monoclinic Mn3ReO6 (space group P21/c) by r²SCAN (remark: not the ground state; doubtful) -> interaxial angle β in the conventional cell 124.5 °